Crystal; System; Theory; Remark; Result
bare AlN(10-10) surface; ordered monolayer of the carboxylic acid C13H10O2 (R-COOH → RCOO* + H*, R = biphenyl-4-yl, H* on a surface anion); r2SCAN+rVV10 on rev-vdW-DF2 geometries; this kind of calculation missed its lab check; most stable coverage by energy per molecule (among 2.59, 3.24 and 4.32) 3.24 molecules/nm²
pristine (001) surface of β-Mo2N; ordered monolayer of the carboxylic acid C5H10O2 (R-COOH → RCOO* + ½ H2, R = butyl); rev-vdW-DF2; "this kind of calculation missed its lab check; r2SCAN+rVV10's magnetism here may be an artefact"; surface coverage giving the lowest energy per molecule, out of 3.69 and 5.54 3.69 molecules/nm²
bare RuAl(110) surface; ordered monolayer of the carboxylic acid C7HF5O2 (R-COOH → RCOO* + ½ H2, R = pentafluorophenyl); r2SCAN+rVV10 on rev-vdW-DF2 geometries; "this kind of calculation missed its lab check; r2SCAN+rVV10's magnetism here may be an artefact"; most stable coverage by energy per molecule (among 2.66, 3.19 and 3.99) 3.99 molecules/nm²
clean Ag(111); ordered monolayer of the carboxylic acid C13H10O2 (R-COOH → RCOO* + ½ H2, R = biphenyl-4-yl); optB88-vdW on rev-vdW-DF2 geometries; this kind of calculation missed its lab check; most stable coverage by energy per molecule (among 3.47, 3.97 and 4.63) 4.63 molecules/nm²